DFT results

Within r²SCAN+rVV10, wurtzite Ga0.75Sc0.25N with 16.7% Y on the cation sublattice (cell relaxed to zero stress, single Ga28Sc12Y8N48 SQS, all units switched together via the layered hexagonal phase) is found to have a volume per cation site (at the transition state) of 25.05 Å³, a c/a ratio (at the transition state) of 1.316 and a calculated band gap (at the transition state) of 1.70 eV.
tetragonal (P42/nmc) HfO2 with Gd on 6.25% of the cation sites and compensating vacancies on 1.56% of the O sites (clamped to the polar phase's (111) plane at +1% biaxial strain, in its own lowest orientation, one quasi-random Hf30Gd2O63 cell) was studied in r²SCAN+rVV10 (remark: the tetragonal cell is distorted, and is tetragonal only on average), where its volume per cation site equals 33.51 Å³ and its mean in-plane stress (positive if tensile) equals 0.0 GPa.